Simulation summary

crystal  space group  case  method  remark  result
Ga2Te5  I4/m  +2% uniaxial strain along [100]  HSE  doubtful  hole effective mass m_h* harmonically averaged over directions 0.415 m0
B4NPAs2  P-4m2  -  GGA-PBEsol  doubtful: the gap is so narrow that the bands may be inverted  hole effective mass m_h* harmonically averaged over directions 0.274 m0
CAsF5N2OSe2  P21/c  keeping the CAsF5N2OS2 lattice  rVV10  doubtful  hole effective mass m_h* harmonically averaged over directions 4.385 m0
RbAlBiH  R3m  -  r²SCAN  doubtful  hole effective mass m_h* harmonically averaged over directions 0.150 m0
In3Al4P4As3  R3m  under 3 GPa  GGA-PBEsol  -  hole effective mass m_h* harmonically averaged over directions 0.226 m0
Cd4SSe2Te  I-42m  -  r²SCAN-L  -  hole effective mass m_h* harmonically averaged over directions 0.251 m0
Cd4SnSe5  I-4  -  HSE  doubtful  hole effective mass m_h* harmonically averaged over directions 5.255 m0
RbCdCl2Br  P4/mmm  uniaxial ε_[001] = +2%, ε_⊥ = 0  r²SCAN  doubtful  hole effective mass m_h* harmonically averaged over directions 0.607 m0
ScHSSe  Cmc21  -  r²SCAN+rVV10  -  hole effective mass m_h* harmonically averaged over directions 0.512 m0
MgHgZnTe3  Imm2  +5.4% shear, axes [010] and [001]  GGA-PBEsol  -  hole effective mass m_h* harmonically averaged over directions 0.181 m0; strain energy 5.829 meV/atom; shear stress 1.085 GPa
Ag3Cd2SbO6  C2/m  -  HSE  doubtful  hole effective mass m_h* harmonically averaged over directions 2.776 m0
MgSn5O6  P4mm  -2% isotropic strain within the (001) plane  rev-vdW-DF2  -  hole effective mass m_h* harmonically averaged over directions 1.080 m0; strain energy 8.129 meV/atom; direction-averaged in-plane stress σ_ip (positive for tension) -3.572 GPa
ilmenite-type CaSnO3  -  +2.25% shear, axes [0001] and [1-100]  HSE  doubtful  hole effective mass m_h* harmonically averaged over directions 2.095 m0
CO2  C2/m  -  GGA-PBEsol  doubtful  hole effective mass m_h* harmonically averaged over directions 1.993 m0
TeCl4  I41/amd  -  rev-vdW-DF2  doubtful  hole effective mass m_h* harmonically averaged over directions 2.772 m0
C30H18  P21/c  at 6 GPa  DFT-LDA  doubtful  hole effective mass m_h* harmonically averaged over directions 0.758 m0
ordered Ge0.2Si0.8C  P3m1  -  DFT-LDA  -  hole effective mass m_h* harmonically averaged over directions 0.574 m0
SnPt3S8  C2/m  -  r²SCAN+D3(BJ)  -  hole effective mass m_h* harmonically averaged over directions 1.097 m0
Cd5HgS3Te3  Cm  -  r²SCAN  -  hole effective mass m_h* harmonically averaged over directions 0.244 m0
Pb2ScBiSn2O9  Cmmm  -  r²SCAN  doubtful  hole effective mass m_h* harmonically averaged over directions 1.470 m0
InSbF6  C2/m  -3% uniaxial strain along [100]  GGA-PBEsol  doubtful  hole effective mass m_h* harmonically averaged over directions 1.246 m0
YInAl2N4  C2/m  -  mBJ  doubtful  hole effective mass m_h* harmonically averaged over directions 1.054 m0
C10H24Cu2N4O8  P-1  under 8 GPa  MVS  not the ground state; doubtful: the gap is so narrow that the bands may be inverted  hole effective mass m_h* harmonically averaged over directions 2.426 m0
CaAl2S4  I4/m  -  HSE  doubtful  hole effective mass m_h* harmonically averaged over directions 0.833 m0
GaAl4SbAs4  Imm2  -  PBEsol+D3(BJ)  -  hole effective mass m_h* harmonically averaged over directions 0.302 m0
Lu2OS2  P21/c  -  r²SCAN  -  hole effective mass m_h* harmonically averaged over directions 0.750 m0
BaLi2SiS3Se  P1  -  SG4  -  hole effective mass m_h* harmonically averaged over directions 0.803 m0
MgScAlTe4  I-4  -  GLLB-SC  -  hole effective mass m_h* harmonically averaged over directions 1.044 m0
LiZrRhGe  F-43m  -  r²SCAN  -  hole effective mass m_h* harmonically averaged over directions 0.890 m0; G_Hill 68.52 GPa; VRH-averaged elastic modulus E 177.7 GPa; elastic tensor component C11 200.4 GPa; elastic tensor component C12 118.8 GPa
BaPbHgO2Br2  Cm  -  TPSS  doubtful  hole effective mass m_h* harmonically averaged over directions 2.334 m0
Ga4AlBN6  P3m1  -  MGGAC  -  hole effective mass m_h* harmonically averaged over directions 0.623 m0
MgSnH6  R-3  -  GGA-PBEsol  -  hole effective mass m_h* harmonically averaged over directions 1.062 m0; G_Hill 24.30 GPa; VRH-averaged elastic modulus E 54.10 GPa; elastic tensor component C11 49.52 GPa; elastic tensor component C12 -1.40 GPa